Computed values

Formula	Symmetry	Case	Theory	Result
ordered Ga$_{0.75}$Al$_{0.25}$As$_{0.25}$Sb$_{0.5}$P$_{0.25}$	Pm, #6	-	r2SCAN	calculated band gap 0.61 eV
Cs$_4$ZnP$_2$	R-3m, #166	-	PBEsol	mean electron effective mass 0.29 electron masses
Ta$_3$Cr	Immm, #71	-	MS-PBEl	calculated band gap 0.00 eV
BaNiZnCl$_6$	P312, #149	-	PBEsol+SOC	calculated band gap 1.29 eV
hexagonal Ti$_3$Sn	-	-	r2SCAN+rVV10	formation energy -0.36 eV per atom
ordered MgS$_{0.6}$Se$_{0.4}$	Cm, #8	+1.2% biaxial strain in the (001) plane	r2SCAN	energy relative to the unstrained cell 1.447 meV/atom; mean in-plane stress, positive in tension 0.798 GPa
BaSrBiTaO6	Cm	-	HSE06	calculated smallest direct gap 3.793 eV
LiMgPtAs	F-43m	-	PET-MAD-S 1.6 (machine-learned potential)	bulk modulus 82 GPa
Cr$_8$Al$_3$B	P422, #89	-	PBEsol	elastic constant C33 343.1 GPa; elastic constant C44 107.5 GPa; Poisson's ratio (Hill average) 0.333; longitudinal speed of sound in a polycrystal 7.003 km/s; transverse speed of sound in a polycrystal 3.503 km/s; elastic Debye temperature 514.5 K
SnSb2S2Te2	R3m	+0.8% uniaxial strain along [1-100]	PBE0-1/3	calculated band gap 0.43 eV
Rb2CaCl2I2	I4/mmm	-	rev-vdW-DF2	volume 37.9 Å³ per atom
CaHgBr$_2$	R-3m, #166	-	PBEsol	mean electron effective mass 0.32 electron masses
TaPt2	Immm	+2.4% shear strain between [100] and [010]	r2SCAN	density of states within about 0.2 eV of the Fermi level 0.499 states/eV per atom; mean Fermi velocity 6.325 10⁵ m/s; energy relative to the unstrained cell 4.380 meV/atom; shear stress 3.714 GPa
ordered Ge$_{0.125}$Si$_{0.875}$	R3m, #160	-	GFN1-xTB (tight binding)	calculated band gap 0.32 eV
IrB	P-6m2, #187	-	optB88-vdW	density of states within about 0.2 eV of the Fermi level 0.420 states/eV per atom; mean Fermi velocity 4.231 10⁵ m/s; energy relative to the P4/nmm structure -13.83 meV/atom
β-MnB	-	+2% biaxial strain in the (100) plane, other dimensions held	PET-OMat-S (machine-learned potential)	energy relative to the unstrained cell 14.27 meV/atom; mean in-plane stress, positive in tension 12.94 GPa